CaPt3B in P-31m, neutral argon interstitial, 30-atom cell
functional: r2SCAN
largest atomic shift in the host crystal: 2.130 angstrom

PS2 in P-3m1
functional: rev-vdW-DF2
bulk modulus K: 48 GPa

VMn2Al5 in I4/mmm
functional: LDA
electronic density of states near the Fermi level (within about 0.4 eV): 0.571 states/eV per atom
spin polarization around the Fermi energy: -27.07 %
highest spin moment of any atom: 1.970 Bohr magnetons

Al4PAs2Sb in I-42m
functional: SG4
harmonic mean of the directional hole effective masses: 0.266 m_e